compound	case	functional	remark	E_des(etch product) [eV]
ZrO2(-111) (monoclinic, fluorinated surface, 18.0 F/nm²)	reaction ZrBr3* + F* → Zr vacancy + ZrFBr3(g) at a top Zr atom (originally bonded to 6 F; already out on the surface, 6.4 Å from its lattice site), 1.33 nm² cell of a rebuilt version of the surface	rev-vdW-DF2//r²SCAN+rVV10	not checked against measurements; the surface has many rebuilt forms, and lower ones may exist; the surface is metastable, as it has a lower form	2.09
(100) ScF3 at the fivefold site	reaction Sc(acnac)3* → Sc vacancy + Sc(acnac)3(g) (acnac = 4-iminopent-2-en-2-olate) at a top Sc atom (originally bonded to 5 F), simulation cell with a 1.62 nm² cross-section parallel to the surface	r²SCAN+rVV10	not checked against measurements; a state may be metastable; crowded by its periodic images; includes a rearrangement of the surface; the vacancy's form may be peculiar to r2SCAN+rVV10	4.18
hexacoordinate site on the (01-12) face of GaF3	reaction Ga(acac)2* + F* → Ga vacancy + GaF(acac)2(g) at a top Ga atom (originally bonded to 6 F), simulation cell with a 2.01 nm² cross-section parallel to the surface	ωB97M-V//r²SCAN+rVV10	not checked against measurements; a state may be metastable	5.10
β-ZrF4(100) with one additional formula unit of ZrF4	reaction Zr(HCOO)3* + F* → ZrF(HCOO)3(g) at the added Zr atom (originally bonded to 6 F), simulation cell with a 1.54 nm² cross-section parallel to the surface	ωB97M-V//r²SCAN+rVV10	not checked against measurements	3.65
α-AlF3(01-12) at its sixfold site	reaction Al(acnac)2* + F* → Al vacancy + AlF(acnac)2(g) (acnac = 4-iminopent-2-en-2-olate) at a top Al atom (originally bonded to 6 F), 1.92 nm² cell	RPBE//r²SCAN+rVV10	not checked against measurements; a state may be metastable	1.22